Calculated properties

Formula; Space group; System; Method; Remark; Result; observed
Ta3Nb3Sn2; Pmm2; -; PBEsol; -; V/N 18.2 Å^3/atom; -
SnC; P63mc; neutral Sn vacancy (site 2 of 2), under +0.8% of biaxial strain in the (0001) plane, 32-atom cell; HSE06; doubtful: the moment doesn't fit the electron count, so bands are partly filled on this k-mesh; "theoretical HOMO-LUMO energy gap ΔEHL 0.000 eV; net magnetic moment of the simulation cell (spin only) 1.498 μ_B; maximum site-projected spin moment 0.394 μ_B"; -
tolbachite (CuCl2); -; isolated sheet, 2 monolayers; PBE; -; conduction band minimum below the vacuum level 6.45 eV; -
SnPtSSe3; Pm; -; rev-vdW-DF2; -; theoretical direct gap Eg,dir 0.452 eV; -
TaW2; P-3m1; -; r2SCAN; doubtful: it includes the strain energy of another functional's geometry; heat of formation -0.07 eV atom⁻¹; -
Janus SnSSe; P3m1; sheet, 2 layers; HSE06@PBE; doubtful; ionisation energy 6.31 eV; -
Ru3Al; Immm; (010)-oriented surface, 4.3 Å thick layer; PBEsol; -; "average nearest-neighbor distance ⟨dNN⟩ 2.539 angstrom; geometric slab thickness excluding atomic radii 3.022 angstrom; shortest interatomic contact 2.481 angstrom"; -
Ca4SeO3; Pm-3m; -; MACE-MPA-0 (machine-learned potential); -; Debye temperature ΘD from the average sound velocity 512.7 K; -
NaLiTa2O6; R3; Mg atom occupying a Na lattice site (Mg_{Na}), 1/4 substitution; PBE; -; "length of lattice vector a 5.361 angstrom; c-axis lattice parameter 13.88 angstrom; mean dopant–neighbour distance over the 6 closest atoms 2.196 angstrom; change in average atomic volume -1.409 %"; -
Na4SSe; P4/mmm; (101)-oriented surface, 11.5 Å thick layer; r2SCAN; -; "average nearest-neighbor distance ⟨dNN⟩ 2.827 angstrom; geometric slab thickness excluding atomic radii 9.400 angstrom; shortest interatomic contact 2.783 angstrom"; -
half-Heusler LuNiSb; F-43m; (110)-oriented surface, 4.4 Å thick layer; PBEsol; -; surface energy γ 1.43 J/m2; -
TiCoCuAl; P4mm; (110)-oriented surface, 4.0 Å thick layer; PBEsol; -; electron work function 4.34 eV; -
Co3ZnSi5; P3m1; -; SevenNet-0 (machine-learned potential); -; elastic stiffness c44 5.63 GPa; -
CrSn2; P6_422; (0001)-oriented surface, 12.4 Å thick layer; LDA; -; "density of states N(E) averaged over approximately EF ± 0.2 eV 0.911 states/eV per atom; spin polarization P close to the Fermi level 15.93 %; maximum site-projected spin moment 3.186 μ_B"; -
tetragonal WSi2; -; (001)-oriented surface, 15.6 Å thick layer; rev-vdW-DF2; -; electron work function 4.68 eV; WSi2 (I4/mmm): work function = 4.7 eV (300 K)
PbSnSSe; R3m; (11-20) surface, 6.4 Å film; LDA; -; conduction band minimum below the vacuum level 4.23 eV; -